DFT results

With HSE06, we obtain for BiCu$_{2}$VO$_{6}$ in P-1 a sizes of the largest moments within atomic spheres (Cu) of 0.75 μB.